Computed values

Calculations on GB diffusion of Co in the Σ5 (210)[001] symmetric tilt GB of fcc Ir with RPBE (remark: the same calculation in r2SCAN missed its lab check) yield a migration energy of the substitutional cobalt–iridium vacancy complex along [001] of 1.46 eV, a migration energy of the substitutional cobalt–iridium vacancy complex along [1-20] of 1.68 eV, an activation energy for migration of the Co interstitial or interstitialcy along [001] of 1.65 eV and an activation energy for migration of the Co interstitial or interstitialcy along [1-20] of 2.18 eV.